At the PBEsol level, a neutral vacancy on the Rh sublattice (site 2 of 3) in trigonal Al$_{6}$NiRh$_{3}$ in P3m1 (30-atom cell, from the pure elements) shows a formation energy E$_{f}$ of 2.24 eV.
According to r2SCAN+D3(BJ), a neutral Se antisite on the Ga site (next to 1 Ga and 3 Se) in rhombohedral Ga$_{2}$SeS in R3m (28-atom cell, from the pure elements) has a formation energy E$_{f}$ of 3.27 eV.
According to SevenNet-l3i5 (machine-learned potential), a neutral vacancy on the Mo sublattice in tetragonal Al$_{4}$Mo$_{2}$Sc in I4/mmm (28-atom cell, from the pure elements) has a formation energy E$_{f}$ of 1.54 eV.
At the PET-OMAD-S (machine-learned potential) level, a neutral In vacancy in Au2Zn2In in I4/mmm (25-atom cell, from the pure elements) shows a formation energy E$_{f}$ of 0.93 eV.
At the OFR2 level, a neutral Se antisite on the Rh site (6-fold site) in tetragonal PdRh$_{5}$Se$_{8}$ in I$\bar{4}$m2 (28-atom cell, from the pure elements) (remark: doubtful: it includes the strain energy of another functional's geometry) shows a formation energy E$_{f}$ of 1.74 eV.
According to optB88-vdW, a neutral vacancy on the S sublattice in monoclinic Mn$_{2}$SCl$_{2}$ in C2/m (30-atom cell, from the pure elements) (remark: doubtful: it includes the strain energy of another functional's geometry) has a formation energy E$_{f}$ of 4.31 eV.
At the PET-OMAD-S (machine-learned potential) level, a neutral Sn vacancy (site 2 of 2) in SnGe2Si2 in Imm2 (30-atom cell, from the pure elements) shows a formation energy E$_{f}$ of 2.22 eV.
According to r2SCAN, a neutral vacancy on the Cu sublattice in trigonal Cu$_{2}$MgCa$_{2}$ in P$\bar{3}$m1 (30-atom cell, from the pure elements) (remark: doubtful) has a formation energy E$_{f}$ of 0.10 eV.
According to r2SCAN+D3(BJ), a neutral In antisite on the Ga site (site 1 of 2) in tetragonal AlGa$_{2}$InP$_{4}$ in I$\bar{4}$ (40-atom cell, from the pure elements) has a formation energy E$_{f}$ of 0.50 eV.
According to N12, a neutral vacancy on the O sublattice (site 1 of 4) in monoclinic InScGe$_{2}$O$_{7}$ in C2 (33-atom cell, from the pure elements) (remark: doubtful: it includes the strain energy of another functional's geometry) has a formation energy E$_{f}$ of 3.74 eV.
At the LDA level, a neutral Cu vacancy in CuGe in P63/mmc (32-atom cell, Ge-rich) (remark: doubtful: it includes the strain energy of another functional's geometry) shows a formation energy E$_{f}$ of 0.86 eV.
According to MACE-MPA-0 (machine-learned potential), neutral interstitial O in monoclinic Hf$_{6}$CN$_{5}$ in P2/m (24-atom cell, from the pure elements) has a formation energy E$_{f}$ of -0.24 eV.